Computed values

* Pt3CuAl (space group Cmcm): r2SCAN atomic volume 14.1 Å3/atom
* Sm3Hg5In (space group P63/mcm), (10-10) surface: r2SCAN (remark: on (10−10), next to Hg and Sm) energy of dissociatively adsorbed H₂ with adjacent fragments, using the r²SCAN functional -0.23 eV